Formula	Symmetry	System	Theory	Remark	Result
Nb-W-Mn compound Nb3WMn8	P3m1	Mn_{Nb}[0] center (next to 12 Mn, 3 Nb and 1 W), 36-atom simulation cell, with respect to the elemental phases	PBEsol	-	E_form 0.45 eV
BiCl4Sb3Se4	Cm	-	r²SCAN+D3(BJ)	-	mean atomic volume 29.3 A^3/atom
TaCo3	I4/mmm	(100) surface, 3.6 Å film	PBEsol+DMFT	-	calculated E_gap 0.00 eV
In4Ga3Sb7 (indium gallium antimonide)	I-4m2	Al_{Ga} center (site 2 of 2), 1 in every 6 substituted	LDA	doubtful: it includes the strain energy of another functional's geometry	ΔE_sub -0.08 eV
ordered PdSe0.5S1.5	Pc	V_{Pd}[0] center (site 2 of 2), 24-atom simulation cell, with respect to the elemental phases	BEEF-vdW	doubtful: it includes the strain energy of another functional's geometry	E_form 1.38 eV
(100) Cl5Fr2OTa surface	I4mm	t_film = 14.2 Å	PBEsol	-	ionization energy 6.71 eV
Nb-Mo compound Nb3Mo4	R3m	Mo_{Nb}[0] center (site 3 of 3), 28-atom host supercell	HSE06	-	D(E) averaged from about 0.4 eV below to about 0.4 eV above EF 0.461 states/eV per atom
Nb3SnS6 (niobium tin sulfide)	P6322	niobium-site vanadium (site 2 of 2), 1 in every 12 substituted	HSE06	-	ΔE_sub 0.89 eV
Mg-Nb-Os-Ga compound MgNbOsGa	F-43m	Mg_{Ga}[0] center, 32-atom host supercell	r²SCAN+rVV10	-	calculated largest energy gap near the Fermi level 0.473 eV; calculated HOMO-LUMO energy gap ΔEHL 0.000 eV
Y2CdSe4 (yttrium cadmium selenide)	I41/amd	Sb_{Se} center, 1 in every 16 substituted	PBE0	doubtful	calculated largest energy gap near the Fermi level 0.921 eV; calculated HOMO-LUMO energy gap ΔEHL 0.921 eV; net magnetic moment of the simulation cell (spin only) 1.001 μB
Hf-Ga compound Hf2Ga5	P4/mbm	(100)-oriented surface, t_film = 9.3 Å	MACE-MPA-0 (machine-learned potential)	-	γ_surf 1.28 J/m2
chalcopyrite-type zinc germanium phosphide	-	Pd_{Zn} center, 1 in every 8 substituted	HSE06	doubtful	ΔE_sub 1.25 eV
C2SbSc4Te	P-6m2	Te_{Sc}[0] center (site 1 of 2), 32-atom host supercell	MS-PBEl	-	D(E) averaged from about 0.4 eV below to about 0.4 eV above EF 0.346 states/eV per atom
Co-Pd-Ni compound CoPdNi2	P4/mmm	-	r2SCAN	-	D(E) averaged from about 0.2 eV below to about 0.2 eV above EF 0.913 states/eV per atom; average Fermi velocity 3.681 10⁵ m/s; spin polarization near the Fermi level -63.33 %; largest local magnetic moment (spin contribution) 2.068 μB
Au-In-Ga-Sn compound Au3InGaSn	P21/m	V_{Sn}[0] center, 24-atom host supercell	r2SCAN	-	average outward displacement of the defect's nearest neighbors 0.055 angstrom; maximum host-atom displacement Δr_max 0.241 angstrom
Ca3ClN7Ta3W	Cm	intermediate pair configuration	HSE06	-	D(E) averaged from about 0.4 eV below to about 0.4 eV above EF 0.099 states/eV per atom
MgZn2S2Se	Cm	neutral S-on-Se antisite, 36-atom cell, from the pure elements	PBEsol	-	E_form -0.33 eV
YbCr2Si2	I4/mmm	(100) surface, 7.4 Å film	mBEEF	doubtful; 4f moments left out	net spin moment 0.14 μB per atom
Ca2Pd3Sb4 (calcium palladium antimonide)	I4/mmm	-	PBEsol	-	D(E) averaged from about 0.4 eV below to about 0.4 eV above EF 0.408 states/eV per atom
Ru5Rh	R32	(10-10) surface, 5.4 Å film	HISS	-	calculated E_gap 0.00 eV
Rb4KH5	R-3m	neutral K interstitial, 40-atom cell, from the pure elements	HSE06	doubtful: it includes the strain energy of another functional's geometry	E_form 2.77 eV
CN4Zr5	Immm	-	PET-OMAD-S (machine-learned potential)	without LO-TO splitting	highest phonon wavenumber at q = 0 (without LO–TO splitting) 580 1/cm
Fe4Ge	-	(110) film, about 9 Å thick, with Os for the outermost Fe	HSE06	-	calculated E_gap 0.00 eV
Au-Cu-Sn-Bi compound Au2Cu4Sn3Bi3	P3m1	-	MS-B86bl	-	D(E) averaged from about 0.4 eV below to about 0.4 eV above EF 0.412 states/eV per atom